Computed values

Ca₃GaO in Pm-3m
functional: r2SCAN
crystal density: 3.15 g/cm^3
E_coh per atom: 3.90 eV/atom
DOS at E_F: 0.311 per eV per atom

Ba₂Cu₄ThO₈ in Cmmm
functional: r2SCAN
ΔH_f: -2.0 eV/atom

Ba₃In₂O₅F₂ in I4/mmm
functional: r2SCAN+rVV10
ΔH_f: -2.9 eV/atom

Ge2As2Te5 in P-3m1
functional: HSE06+D3
calculated min. direct gap: 0.21 eV
calculated SOC-corrected band gap: 0.00 eV
crystal density: 6.77 g/cm^3
energy above the lowest-energy combination of other phases: 14 meV per atom
measured: density 6.3 g/cm³ (trigonal, X-ray density)

Ba₄Zr₃TiO₁₂ in I4mm
functional: r2SCAN
atomic volume: 14 Å^3/atom

ScInTe₃ in Cmc2₁
functional: r2SCAN+rVV10
ΔH_f: -0.9 eV/atom

MgTi₄N₅ (114) in Immm
functional: RPA, on RPBE's structures
RPA adsorption energy of CO: -1.52 eV

Nb₂GaC MAX phase in P6₃/mmc
functional: PBEsol
ΔH_f: -0.6 eV/atom

Pd₅Ge (023) in C2/m, slab: large
functional: the study of adsorption in HSE06+D4 (starting from r2SCAN's structures)
sulfur adsorption energy E_ads at the HSE06-D4 level: -1.811 eV

Zr4BN3 in Pm-3m, (100) surface
functional: r2SCAN
remark: on the Zr2BN side of (100), next to B and Zr
DFT-r2SCAN reaction barrier for N₂ dissociation starting from the free molecule and clean surface: 0.96 eV
r2SCAN final-state (FS) energy of N₂ split into neighbouring adsorbates: -2.82 eV

α-Y₂Si₂O₇ in P-1
functional: r2SCAN
B_0: 137 GPa
measured: Y2Si2O7 (γ, P21/c): bulk modulus 112 GPa (ceramic)

Ag₂HgSnTeSe₃ in P1
functional: r2SCAN+rVV10
B_0: 26 GPa

Zr3N4 in Pnma
functional: r2SCAN+rVV10
ΔH_f: -1.9 eV/atom

Pd₅AuIn₃ (10-10) in P6₃/mcm
functional: RPBE
energy of hydrogen adsorption with the revised Perdew–Burke–Ernzerhof (RPBE) functional: -0.31 eV
DFT-RPBE OH adsorption energy: 0.38 eV
RPBE ΔΔE_ads (H − OH): -0.68 eV

CsCl-type TiFe (210), no spin
functional: r2SCAN
electron work function: 4.0 eV

NaRh₂Sn in P6₃/mmc, no spin
functional: r2SCAN
ΔH_f: 0.0 eV/atom